Within DFT (r2SCAN), LaY2Ag6 (P6/mmm, no. 191) is found to have an Ag 4d orbital occupancy per atom of 9.8 and a band center ε_4d − EF of occupied Ag states of -5.06 eV.
Within r2SCAN+rVV10, Cd3BeTe4 (P-43m, no. 215) is found to have a valence-band separation Ev1 − Ev2 of 0.00 eV.